DFT results

- tetragonal gallium aluminum nitride GaAl$_{3}$N$_{4}$ in I$\bar{4}$2m, No. 121, density: 18, kelvin: 300, masses: electron 0.8 hole 5.01: the equilibrium of donors and electrons E$_{C}$ − E$_{F}$ at room temperature 0.17 eV, degree of self-compensation of the dopant by native point defects 0.0 %